{"formula": "GeSeS", "sg": "#14", "observed": "GeSeS (β): density 3.6 g/cm³ (after shock compression)", "xc": "r2SCAN+rVV10", "calculated density [g/cm3]": 3.95, "energy relative to competing phases [meV per atom]": 7, "cohesive energy E_c [eV per atom]": 3.62}
{"formula": "SrNi2Ge", "sg": "#194", "xc": "r2SCAN+rVV10", "calculated density [g/cm3]": 6.14, "energy relative to competing phases [meV per atom]": 5, "cohesive energy E_c [eV per atom]": 4.36, "electronic density of states at the Fermi level N(E_F) [per eV per atom]": 0.55}
{"formula": "Ni6GaSi", "sg": "#123", "xc": "DFT (r2SCAN)", "calculated density [g/cm3]": 8.70, "energy relative to competing phases [meV per atom]": -1, "cohesive energy E_c [eV per atom]": 4.79, "electronic density of states at the Fermi level N(E_F) [per eV per atom]": 0.63}
{"formula": "Sr2IrGa", "sg": "#38", "xc": "DFT (r2SCAN)", "calculated density [g/cm3]": 6.40, "energy relative to competing phases [meV per atom]": 54, "cohesive energy E_c [eV per atom]": 3.84, "electronic density of states at the Fermi level N(E_F) [per eV per atom]": 0.39}
{"formula": "PrTl2", "sg": "Cmmm", "xc": "DFT (r2SCAN)", "calculated density [g/cm3]": 10.54, "energy relative to competing phases [meV per atom]": 34, "electronic density of states at the Fermi level N(E_F) [per eV per atom]": 0.55}
{"formula": "Fe4Pd5", "sg": "#139", "xc": "DFT (r2SCAN)", "calculated density [g/cm3]": 10.02, "energy relative to competing phases [meV per atom]": 44, "cohesive energy E_c [eV per atom]": 4.44, "electronic density of states at the Fermi level N(E_F) [per eV per atom]": 0.89}
{"formula": "Ti2Ni3Cu3", "sg": "#25", "xc": "DFT (r2SCAN)", "calculated density [g/cm3]": 8.01, "energy relative to competing phases [meV per atom]": 32, "cohesive energy E_c [eV per atom]": 4.64, "electronic density of states at the Fermi level N(E_F) [per eV per atom]": 0.47}
{"formula": "CsIn3O5", "sg": "#62", "xc": "DFT (r2SCAN)", "calculated density [g/cm3]": 6.56, "energy relative to competing phases [meV per atom]": -23, "cohesive energy E_c [eV per atom]": 4.25}
{"formula": "MgV5O10", "sg": "P1", "xc": "r2SCAN+U", "calculated density [g/cm3]": 4.17, "energy relative to competing phases [meV per atom]": 68}
{"formula": "Sc2ZnSi2", "sg": "#12", "xc": "DFT (r2SCAN)", "calculated density [g/cm3]": 4.10, "energy relative to competing phases [meV per atom]": 40, "cohesive energy E_c [eV per atom]": 4.44, "electronic density of states at the Fermi level N(E_F) [per eV per atom]": 0.50}
{"formula": "Hf4BN3", "sg": "#12", "xc": "DFT (r2SCAN)", "calculated density [g/cm3]": 13.08, "energy relative to competing phases [meV per atom]": 19, "cohesive energy E_c [eV per atom]": 7.40, "electronic density of states at the Fermi level N(E_F) [per eV per atom]": 0.23}
{"formula": "Ti3InO", "sg": "#221", "xc": "DFT (r2SCAN)", "calculated density [g/cm3]": 6.14, "energy relative to competing phases [meV per atom]": 52, "cohesive energy E_c [eV per atom]": 5.10, "electronic density of states at the Fermi level N(E_F) [per eV per atom]": 0.64}